compound	space group	method	result
Ba2Pt3O8	R-3m	r2SCAN	bulk-to-shear modulus ratio 3.59; longitudinal sound velocity 4.47 km/s; transverse speed of sound 2.02 km/s; average acoustic velocity 2.27 km/s; Debye temperature 271 K; minimum lattice thermal conductivity κ_min 0.76 W m-1 K-1
Bi1 K2 La1 S4	P2/m	r2SCAN+rVV10	electron m* (∥ b) 0.21 m0; CB effective mass m_e* at 2° from the a* direction 0.82 m0; m_e* (2° from [001]) 2.8 m0